Calculations on Pmc21 ScAlN2(110) on Pm-3m FeCo(110) with r2SCAN+rVV10 (remark: this method missed its lab check) yield a total (electronic + ionic) out-of-plane dielectric constant of the film of 10.3.
With r2SCAN+rVV10, we obtain for Pca21 ZrO2(210) on P-6m2 WC(11-20) (remark: this method missed its lab check) a total (electronic + ionic) out-of-plane dielectric constant of the film of 22.6.
Calculations on tetragonal LaOBr(001) on cubic Ir(100) with r2SCAN+rVV10 (remark: this method missed its lab check) yield a total (electronic + ionic) out-of-plane dielectric constant of the film of 11.1.
Calculations on HfO2(010) [Pbca] on tetragonal WSi2(001) with r2SCAN+rVV10 (remark: this method missed its lab check) yield a total (electronic + ionic) out-of-plane dielectric constant of the film of 22.6.
With r2SCAN+rVV10, we obtain for hexagonal BN(0001) on fcc Ag(111) (remark: this method missed its lab check) a total (electronic + ionic) out-of-plane dielectric constant of the film of 3.23.
Calculations on hexagonal BeO(11-20) on cubic HfN(100) with r2SCAN+rVV10 (remark: this method missed its lab check) yield a total (electronic + ionic) out-of-plane dielectric constant of the film of 6.70.
Calculations on perovskite YScO3(100) on ML WS2 with r2SCAN+rVV10 (remark: this method missed its lab check) yield a total (electronic + ionic) out-of-plane dielectric constant of the film of 20.2.
With r2SCAN+rVV10, we obtain for ferroelectric orthorhombic ZrO2(110) on fcc Au(110) (remark: this method missed its lab check) a total (electronic + ionic) out-of-plane dielectric constant of the film of 24.4.